a-InGaZnO4, O atom (bonded to 1 Ga and 2 Zn at 1.80 to 1.98 Å), sample 8, generated by quenching, no defect introduced
functional: LAK on r2SCAN geometries
remark: such values missed their lab check; a learned potential made the glass
C_Q (e²qQ/h) of ¹⁷O: 4.11 MHz